InGaTe2 (space group P-6m2) / PBE+D3 / volume 33.9 Å³/atom
GaB3N2P2 (space group R3m) / GFN1-xTB (tight binding) / hole mass (harmonic mean over directions) 0.345 m_e
wurtzite aluminum phosphide / PBE / lowest optical phonon at the zone centre (negative if imaginary) 105.1 cm⁻¹ / mean electronic relative permittivity 8.178; vs observed: AlP (cubic, F-43m): electronic permittivity 7.4
ZrTi2N3 (space group P2/m), +2.4% uniaxial strain along [010] / PBEsol / volume 10.3 Å³/atom
Zr2InS3 (space group P-3m1) / TPSS / density of states within about 0.2 eV of the Fermi level 0.488 states/eV per atom
MgZn₂O₃ (space group Cm), biaxially strained by +2% in the (010) plane / PBE / mean electron effective mass 0.22 m_e
layered LiTiO₂, lattice parameters set to LiMoO₂ values / PBEsol / density of states within about 0.2 eV of the Fermi level 0.304 states/eV per atom / mean Fermi velocity 4.808 10⁵ m/s
PtPdNi₂ (space group Cm), collinear AFM, moments changing sign from one (100) plane to the next / LAK (remark: doubtful: it includes the strain energy of another functional's geometry) / energy relative to the ferromagnetic start 178.8 meV per Ni atom